First-principles data

PET-OMat-S (machine-learned potential) gives CdSn2SeTe2 (No. 156) a lowest Γ-point phonon frequency excluding acoustic modes (imaginary reported as negative) of 41.17 1/cm.
PBE gives CuAlTe2 (I-42d) a lowest Γ-point phonon frequency excluding acoustic modes (imaginary reported as negative) of 57.29 1/cm.